Compound & Space group & Case & Method & Remark & net magnetization [μ_B/atom] \\
\hline
MnCo5Ga2 & I4/mmm & (100) surface, 8.0 Å film & HISS & - & 1.57 \\
monoclinic Fe₅Pd₂Pt₅ (100) surface & #12 & 12.1-Å-thick slab & PBEsol & - & 1.44 \\
orthorhombic CrO₃Sc (001) surface & #62 & 7.5-Å-thick slab & HSE06 & not the ground state & 0.60 \\
trigonal Co₅Pd₃ & #156 & - & BEEF-vdW & - & 1.21 \\
L12 Fe3Ni & Pm-3m & (111) surface, 8.0 Å film & PBEsol & - & 2.09 \\
Fe2Ni5 & C2/c & (001) surface, 12.7 Å film & r²SCAN+rVV10 & - & 1.40 \\
monoclinic Ir₂Ni₈Zn (001) surface & #12 & 10.9-Å-thick slab & PBEsol & - & 0.48 \\
LiNd2O3H & Immm & (010) surface, 3.6 Å film & PBEsol+SOC & - & 0.84 \\